Simulation summary

4Hb-TaSe$_{2}$ (P6$_{3}$/mmc), +2.4% equibiaxial strain in (10$\bar{1}$0) | r2SCAN+D3(BJ) | theoretical electronic band gap: 0.00 eV [lab value: unstrained TaSe2 (phase not stated): band gap = 0 eV (a metal, no gap)]
Sc3In (Pm-3m) | PBEsol | average DOS within approximately ±0.2 eV of the Fermi level: 1.855 states/eV per atom | ⟨v$_{F}$⟩: 1.668 10⁵ m/s | Hill shear modulus: 36.10 GPa | isotropic Young's modulus in the Voigt–Reuss–Hill (VRH) scheme: 91.78 GPa | elastic modulus C$_{11}$: 102.0 GPa | elastic modulus C$_{12}$: 49.28 GPa